- N at the Σ3 (112)[1-10] symmetric tilt grain boundary in fcc Cu, interstitial, 6.39 solute atoms per nm²: DFT-r2SCAN (remark: the solute changed the boundary's structure) shortest N-Cu distance 1.97 Å, Bader charge of the N solute -1.10 e, expansion normal to the boundary, relative to the clean one 0.37 Å
- Nb(CH$_2$)(CH$_3$)$_2$Cl$_2$ on Si-terminated NbSi$_2$(10$\bar{1}$2): rev-vdW-DF2 (remark: this method missed its lab check; a bond is so stretched that an adsorbate may be little more than its pieces; some starts fell apart, so it may be short-lived) formation energy (against Nb(s), CH4(g), HCl(g) and H2(g)) -0.79 eV